Calculated properties

Formula; Symmetry; Method; Energy of formation [eV/atom]
triclinic CaMgAl₂Si₂N₆; P1; r²SCAN; -1.47
BiFeO4; Pnc2; r²SCAN+U; -1.26
tetragonal Ca₄ScSn₃; I4/mcm; r²SCAN; -0.78
Hf3Te; P4/nmm; r²SCAN+rVV10; -0.39